First-principles data

formula; space group; system; functional; remark; result
argutite (germanium dioxide); -; Cd at the Ge position (CdGe); DD-RSH-CAM; -; "nearest-neighbour distance d_NN of Cd (neighbour: O), charge 0 2.04 Å; Cd displacement from the ideal lattice site, charge state 0 0.00 Å; nearest-neighbour distance d_NN of Cd (neighbour: O), charge -1 2.07 Å; Cd displacement from the ideal lattice site, charge state -1 0.00 Å; nearest-neighbour distance d_NN of Cd (neighbour: O), charge -2 2.12 Å; Cd displacement from the ideal lattice site, charge state -2 0.00 Å"
monoclinic ZrO2; P21/c; La on Zr's site next to Ta on Zr's site, charge +1, spin 1/2, about C1 symmetry, nucleus: O with 3 Zr at 2.06 to 2.16 Å, 2.79 Å from the atom with the most spin; DFT-HSE06; a lower, rearranged state exists; "¹⁷O principal hyperfine coupling constant (smallest in magnitude) 0.04 MHz; ¹⁷O HFC principal value A_ii (second largest in magnitude) -0.09 MHz; principal component of A(¹⁷O) with the largest absolute value -11.4 MHz; core-polarization contribution to the ¹⁷O isotropic hyperfine coupling constant 3.02 MHz"